DFT results

IrCoScB2 (I-4m2, tetragonal) by r2SCAN meta-GGA => energy of formation -0.7 eV/atom
RbNa2B6O10Br (Pnma) by r2SCAN meta-GGA => energy of formation -2.5 eV/atom
BaRb2P2O6 (C2/m, monoclinic) by r2SCAN meta-GGA => energy of formation -2.6 eV/atom
In3Cu2Sr2 (C2/m, monoclinic) by r2SCAN meta-GGA => energy of formation -0.3 eV/atom
AgBaF5 (C2/c, monoclinic) by r2SCAN meta-GGA => energy of formation -2.5 eV/atom
Mg2Pd3Ga2 (C2/m) by r2SCAN meta-GGA => energy of formation -0.6 eV/atom
SnPtSc2 (P21/m, monoclinic) by r2SCAN meta-GGA => energy of formation -1.0 eV/atom
monoclinic double perovskite CrSr2SbO6 (C2/m, monoclinic) by r2SCAN+U => energy of formation -2.6 eV/atom